amorphous gallium zinc oxide with an atomic Ga:Zn ratio of 1:2, hydroxyl's O at an O vacancy holding two H (charge +2) / r2SCAN ΔSCF (remark: a learned potential made the glass; some sites include a lasting rearrangement of the glass) / O 1s XPS BE shift variability between sites (1 SD, n = 7) 0.56 eV
amorphous indium zinc oxide with an atomic In:Zn ratio of 5:1, O atom (of those within 4 Å) whose 1s level changes most at an O vacancy (charge +2) / r2SCAN ΔSCF (remark: not checked against measurements; a learned potential made the glass; some sites aren't minima in HSE06; some sites include a lasting rearrangement of the glass) / O 1s XPS BE shift variability between sites (1 SD, n = 34) 0.37 eV
amorphous 1:1:2 indium-gallium-zinc oxide, O atom (of those within 4 Å) whose 1s level changes most at an O vacancy (charge +2) / HSE06 ΔSCF on r2SCAN geometries (remark: not checked against measurements; a learned potential made the glass; some sites aren't minima in HSE06; most sites include a lasting rearrangement of the glass) / O 1s XPS BE shift variability between sites (1 SD, n = 35) 0.49 eV
amorphous 1:3:2 indium-gallium-zinc oxide, O atom (of those within 4 Å) whose 1s level changes most at an O vacancy holding one H (charge +1) / r2SCAN ΔSCF (remark: not checked against measurements; a learned potential made the glass; some sites include a lasting rearrangement of the glass) / O 1s XPS BE shift variability between sites (1 SD, n = 24) 0.50 eV